DFT results

crystal & case & theory & remark & piezoelectric constant d33 [pm/V] & piezoelectric constant d31 [pm/V] & piezoelectric constant d15 [pm/V] & piezoelectric constant d33,f of a clamped film (along c) [pm/V] \\
\hline
wurtzite Al0.75Sc0.25N with B on 2.08% of the cation sites & stress-free, one quasi-random Al35Sc12BN48 cell, single domain & r2SCAN+rVV10 & this method missed its lab check & 15.1 & -5.6 & -2.1 & 9.20 \\
wurtzite AlN co-doped with Ca (33.3% of cation sites) and V (16.7% of cation sites) & zero stress, one Al24Ca16V8N48 special quasirandom structure (SQS), single-domain & r²SCAN & the same calculation in r2SCAN+rVV10 missed its lab check & 8.9 & -6.4 & -8.4 & 3.53 \\